Calculated properties

| formula | case | theory | remark | result |
|---|---|---|---|---|
| surface reaction cyclo[C(CH3)(SiCl3)CHCHCHCH]* → (MeCp)* + SiCl3* on the Sc/Si-terminated ScSi(010) slab, axes labelled so that c < a < b | - | r2SCAN+rVV10//rev-vdW-DF2 | not checked against measurements | ΔrE for separately adsorbed species -2.96 eV |
| the reaction Rh(C2H4)2(Cp)* → Rh(C2H4)(Cp)* + C2H4* on Rh(100) | - | optB88-vdW//rev-vdW-DF2 | this method puts whole depositions too far uphill; an adsorbate's ring lies on the surface, and has nearly left its metal; a bond is so stretched that an adsorbate may be little more than its pieces; a pose with a barely broken bond is lower | ΔrE for separately adsorbed species -0.99 eV |
| the reaction N2O* → NO* + N* on Ru(0001) precovered with 2.9 CH2CHCH2 per nm² | 1.02 nm² cell | rev-vdW-DF2 | not checked against measurements | ΔrE for separately adsorbed species -2.05 eV |
| otherwise unpassivated Si(001)-(2×1) | reaction SiHCl2* → SiCl2* + H* (decomposition of an adsorbed fragment; the group's H moves to a surface Si atom that is three or more bonds from its site, and its Si atom bonds to a surface Si atom that is two bonds from its site) at the two atoms of one dimer (Si-SiHCl2 and Si-H), 2.36 nm² cell | HSE06-D3(BJ)//r2SCAN+rVV10 | not checked against measurements; the reference surface relaxed to a lower form | reaction energy, E(products) − E(reactants) -0.82 eV |
| bare monoclinic HfO2(001) | etch step SF4(g) → F (on 1 Hf) + F (on 2 Hf) + SF2 (on 1 O), with the surface's Hf-O parted (SF4 breaking its S-F bond), 1.06 nm² cell | rev-vdW-DF2//r2SCAN+rVV10 | not checked against measurements; the surface is metastable, as it has a lower form | ΔE from the separated reactants to the product -4.42 eV |
| reaction AlCpI2* → AlCpI* + I* on Al-terminated D023-ZrAl3(110) | - | optB88-vdW//rev-vdW-DF2 | this method puts whole depositions too far uphill | ΔrE for separately adsorbed species -0.26 eV |
| reaction Ir(MeCp)* → Ir(cyclo[C(CH2)CHCHCHCH])* + H* on Ir(100) | - | RPBE//rev-vdW-DF2 | this method puts whole depositions too far uphill; an adsorbate's ring lies on the surface, and has nearly left its metal | ΔrE for separately adsorbed species 0.29 eV |
| hydrogen transfer to the surface (SiH2I2* → SiHI2* + H*) on tetragonal WSi2(112) with Si termination and an initial Si adatom density of 14.5 nm⁻² | 1.24 nm² cell | RPBE//rev-vdW-DF2 | not checked against measurements; the surface itself rearranges; the layer rearranges into a lower form than its reference; an adsorbed state may be short-lived; the search may have missed a lower arrangement of the layer | ΔrE for separately adsorbed species -1.22 eV |
| reaction Hf(CH3)Cp2* → HfCp2* + CH3* on Si-terminated HfSi(210) (axes b < c < a) | - | RPBE//rev-vdW-DF2 | this method puts whole depositions too far uphill | ΔrE for separately adsorbed species 0.67 eV |
| F/NH-terminated a-Si3N4 (4.3 F/nm², 4.3 NH/nm²) | etch step (*N)3SiF + CF4(g) → (*N)2SiF2 + *N(CF3) (CF4 breaking the Si-N back bond), at the Si that starts bonded to F at 1.58, N at 1.73, N at 1.77 and N at 1.80 Å, whose 1.73 Å bond breaks, 1.16 nm² cell | RPBE//r2SCAN+rVV10 | not checked against measurements; its edge-sharing tetrahedra may be unusually reactive; one patch of a glass that a learned potential made; one site of one small amorphous model; the surface is metastable, as it has a lower form | reaction energy ΔEr (product relative to isolated reactants) 1.71 eV |
| amorphous Ta2O5 with 4.7 OH per nm² | reaction O-H* + O-Ta(NtBu)(NEt2)2* → (O)2Ta(NtBu)(NEt2)* + HNEt2 (later ligand exchange; following O-H* + Ta(NtBu)(NEt2)3 → O-Ta(NtBu)(NEt2)2* + HNEt2; the grafted Ta is bonded to one O of the surface), 1.27 nm² cell | rev-vdW-DF2//r2SCAN+rVV10 | not checked against measurements; may be largely strain; one patch of a glass that a learned potential made; other bonds change too; the starting surface has a lower form | ΔE_rxn (separated products) 0.14 eV; ΔE_rxn (adsorbed products, before desorption) -0.34 eV; E_des (product) 0.48 eV |
| surface reaction SiI3N(C(CH3)(NCH3))(CH3)(ads) → SiI2N(C(CH3)(NCH3))(CH3)(ads) + I(ads) on CoSi2(110) (Co/Si termination) | - | rev-vdW-DF2 | not checked against measurements; a lower, chelated state may have been missed | ΔrE for separately adsorbed species -2.24 eV |
| (100) surface of Si0.5Ge0.5 in the 2×1 reconstruction with one H at each end of every dimer | etch step (*Ge)2(*SiH)Ge• + ClF3(g) → (*Ge)2(*SiH)GeF + ClF2(g) (the dangling bond taking F from ClF3), 1.22 nm² cell | HSE06-D3(BJ)//r2SCAN+rVV10 | not checked against measurements; a structure isn't fully relaxed; one random arrangement of the alloy; other bonds change too | relative energy of the separated products (separated reactants = 0) -2.72 eV; energy required to desorb the volatile reaction product 2.50 eV |
| elementary step MoOCl4(ads) + SiI3(ads) → MoOCl3(ads) + SiClI3(ads) on Mo/Si-terminated tetragonal MoSi2(110) | - | r2SCAN+rVV10//rev-vdW-DF2 | this method puts whole depositions too far uphill | ΔrE for separately adsorbed species -0.25 eV |
| adsorbate-free c(4×4)β GaAs(001) | reaction AsH2C(CH3)3(g) → AsHC(CH3)3* + H* (dissociative adsorption) at the two atoms of one dimer (bare As and bare As), the dimer is the middle one of its block, 1.28 nm² cell | RPBE//r2SCAN+rVV10 | not checked against measurements; other bonds change too | ΔE_rxn from the separated reactants to the product 1.40 eV |
| (111) surface of germanium with every outermost atom terminated by a single bromine atom | etch step (*Ge)3GeBr + HF(g) → (*Ge)2GeBrF + *GeH (HF breaking the Ge-Ge back bond), 1.25 nm² cell | r2SCAN+rVV10 | not checked against measurements; other bonds change too; the product probably lies well above its usual form | reaction energy ΔEr (product relative to isolated reactants) 1.52 eV |
| the reaction H2O* → OH* + H* on Mo(321) precovered with 2.7 CH2CHCH2 per nm² | 1.11 nm² cell | optB88-vdW//rev-vdW-DF2 | not checked against measurements; the layer rearranges into a higher form than its reference, and a lower one may exist | ΔrE for separately adsorbed species -1.70 eV |
| reaction MoH2Cp2* + H* → MoH2(Cp)* + CpH* on Si-terminated Mo5Si3(110) | - | rev-vdW-DF2 | this method puts whole depositions too far uphill | ΔrE for separately adsorbed species -1.83 eV |
| the reaction SiClCH2CHCH2* → CH2CHCH2* + SiCl* on Ni/Si-terminated NiSi(010) (axes b < a < c) | - | rev-vdW-DF2 | not checked against measurements | ΔrE for separately adsorbed species -0.03 eV |
| reaction Al(CH3CH(CH2)CH3)I2* → AlI2* + CH3CH(CH2)CH3* on Al/Cu-terminated η2-CuAl(001) (axes b < c < a) | - | RPBE//rev-vdW-DF2 | this method puts whole depositions too far uphill | ΔrE for separately adsorbed species 0.18 eV |
| amorphous SiOCN with 11% H (modelled as Si40O40N18C10H14) | reaction Si-C + HCl → Si-Cl + H-C of one molecule with one Si-C bond, mean over 3 typical bonds | r2SCAN+rVV10 | this method missed its lab check on reaction energies; the glass is a bond-switching model; many such bonds gave no path | E(product) − E(empty glass) − E(free molecule) -0.18 eV |
| Ta(110) at a terrace loading of 3.3 F/nm² | etch step *TaF2 + *F → TaF3(g) (the Ta is an adatom, and takes F from the terrace), 1.23 nm² cell | RPBE//r2SCAN+rVV10 | not checked against measurements; a structure isn't fully relaxed | reaction energy including product desorption 3.02 eV; reaction energy of the product desorption step 2.09 eV; desorption energy of the gaseous product from its lowest adsorbed form found 2.57 eV |
| dissociation of adsorbed Cu(CH3NC(CH2)NCH3) into adsorbed Cu and adsorbed CH3NC(CH2)NCH3 on Al/Cu-terminated θ-CuAl2(101) | - | rev-vdW-DF2 | this method puts whole depositions too far uphill | ΔrE for separately adsorbed species -0.02 eV |
| ZrI* → Zr* + I* step on ZrSi2(021) terminated by Si (axes c < a < b) | - | rev-vdW-DF2 | this method puts whole depositions too far uphill | ΔrE for separately adsorbed species 0.43 eV |